Calculations on a pair made of aluminum incorporated on the silicon sublattice and an oxygen interstitial defect (Al_Si–O_i) in 4H-silicon carbide [P63mc] (4H polytype, charge +1, Cs symmetry, local vibrational mode: the 2nd highest of 4, mostly of atoms other than the defect's O and Al) with HSE06 at r2SCAN's lattice (remark: may lie within the host's longitudinal optical band) yield a wave number within the harmonic approximation of 983 cm^-1.